Computed values

| compound | symmetry | system | method | remark | binding energy for (Nb_Hf–S_O)′′ from Nb_Hf′ + S_O′ (energy cost of separating the pair) [eV] |
|---|---|---|---|---|---|
| monoclinic HfO2 | P21/c | Nb on Hf's site next to S on O's site | HSE06 hybrid DFT | some electrons of Nb_Hf–S_O(-2) may be the host's own; a level of Nb_Hf–S_O may be missing | 0.64 |